r2SCAN gives Ti<sub>2</sub>S<sub>3</sub>O [Amm2] (uniaxial strain ∥ [010]: -1.6%) a calculated electronic band gap of 0.00 eV. PW91 predicts that MnFeNi<sub>2</sub> [Pmmm] (at the lattice parameters of MnFePt<sub>2</sub>) has a calculated electronic band gap of 0.00 eV. r2SCAN predicts that CdGeAs<sub>2</sub> [Amm2] (+2% biaxial (001) strain at constant perpendicular cell length) has a calculated electronic band gap of 0.00 eV. As measured, unstrained CdGeAs2 (phase not stated) has a band gap of 0.53 eV (crystalline state, from electrical measurements). PBE predicts that ZrSi<sub>2</sub>N<sub>4</sub> [Pm] (uniaxial strain ∥ [100]: -1%) has a calculated electronic band gap of 2.15 eV.